Calculations on indium on the nitrogen site (In$_{\mathrm{N}}$) in V$_2$N (P$\bar{3}$1m, #162) (the lowest of the inequivalent sites, rich limits set by the pure elements or spontaneous vacancies, ignoring other compounds) with RPBE on r2SCAN geometries (remark: not checked against measurements) yield a solution energy (V-rich, In from bulk In) of 6.28 eV and a solution energy (N-rich, In from bulk In) of 8.83 eV.